{"compound": "orthorhombic Ta2CoIrGe2", "space_group": "Pmc21, No. 26", "method": "PET-OMat-S (machine-learned potential)", "transverse elastic wave velocity in the polycrystal [km/s]": 2.516, "θ_D^el [K]": 340.6}
{"compound": "tetragonal YSc4Pd5", "space_group": "P4/mmm, No. 123", "system": "(101) facet, 9.8 Å thick layer", "method": "DFT (r2SCAN)", "mean density of states in a window of roughly ±0.2 eV centred on E_F [states/eV per atom]": 0.621}
{"compound": "tetragonal PtNi2Al3", "space_group": "P4/mmm, No. 123", "system": "Cd atom occupying an Al lattice site (CdAl) (14-fold site), 1 in every 12 substituted", "method": "HISS", "mean density of states in a window of roughly ±0.4 eV centred on E_F [states/eV per atom]": 0.258}
{"compound": "hexagonal molybdenum mononitride", "space_group": "P63/mmc, No. 194", "system": "Pt atom occupying a Mo lattice site (PtMo) (site 2 of 2), 1 in every 16 substituted", "method": "DFT (r2SCAN)", "energy of substitution [eV]": 4.47}
{"compound": "tetragonal RhNiCu4", "space_group": "P4/mmm, No. 123", "method": "DFT (PBEsol)", "elastic modulus C33 [GPa]": 216.4, "elastic modulus C44 [GPa]": 112.5, "polycrystalline Poisson's ratio ν (Hill average)": 0.346, "longitudinal sound velocity v_l (polycrystalline) [km/s]": 5.327, "transverse elastic wave velocity in the polycrystal [km/s]": 2.582, "θ_D^el [K]": 381.5}
{"compound": "rhombohedral Hf4TeS3H4Br4", "space_group": "R3m, No. 160", "method": "RPA@r²SCAN", "formation enthalpy [eV per atom]": -1.28}
{"compound": "antiperovskite Ba3SnO", "space_group": "Pm-3m, No. 221", "method": "MACE-MPA-0 (machine-learned potential)", "B_0 [GPa]": 40}
{"compound": "tetragonal YCo2Ge2", "space_group": "P4/nmm, No. 129", "method": "r²SCAN+rVV10", "formation enthalpy [eV per atom]": -0.52}
{"compound": "monoclinic InAl2NAs2", "space_group": "Cm, No. 8", "method": "r²SCAN+D3(BJ)", "volume per atom [Å³ per atom]": 19.1}
{"compound": "trigonal AsP", "space_group": "P3m1, No. 156", "system": "2D sheet, layer count 1", "method": "rVV10", "remark": "doubtful", "ionization potential [eV]": 6.17}
{"compound": "rhombohedral TlInBr3", "space_group": "R3, No. 146", "system": "Cd atom occupying an In lattice site (CdIn) (site 2 of 2), 1 in every 6 substituted", "method": "hybrid DFT (HSE06)", "remark": "doubtful", "total spin magnetic moment of the cell [μ_B]": 0.500, "max. atomic spin moment m_s [μ_B]": 0.183}
{"compound": "Ag3ZnIn8", "system": "(111) thin film, around 11 angstroms thick, outermost indium swapped out for gallium", "method": "DFT (PBEsol)", "calculated VBM–CBM gap [eV]": 0.00}
{"compound": "rhombohedral PbSnSSe", "space_group": "R3m, No. 160", "system": "(11-20) facet, 4.2 Å thick layer", "method": "MS1", "remark": "doubtful: the cells may differ in a second way, such as a distortion that only some of them made, so their differences needn't come from the stated change", "ionization potential [eV]": 4.71}
{"compound": "cubic Cs2LiCoC6N6", "space_group": "Fm-3m, No. 225", "system": "neutral N vacancy (VN), simulation box of 32 atoms", "method": "DFT (PBEsol)", "total spin magnetic moment of the cell [μ_B]": 1, "max. atomic spin moment m_s [μ_B]": 0.482}
{"compound": "orthorhombic CdHgS2", "space_group": "Fdd2, No. 43", "method": "PET-OMat-S (machine-learned potential)", "volume per atom [Å³ per atom]": 26.6}
{"compound": "imiterite (Ag2HgS2)", "space_group": "P21/c", "system": "(010) surface, 3.9 Å film", "method": "hybrid DFT (HSE06)", "specific surface energy [J m⁻²]": 0.42}